- tetragonal Ru4MgSi3 (space group P4/mmm): r2SCAN shear modulus 124.1 GPa, Young's modulus 318 GPa
- HBO2 (space group Pna21): r2SCAN magnetic moment 0.0 μB/atom
- NaSc4Se5 (space group R3m), wavelength: 633, thickness: 200: PBEsol, from the optical spectrum plasma energy of the free electrons 2.98 eV
- LaTiSn3 (space group P63/mmc): r2SCAN formation energy -0.6 eV/atom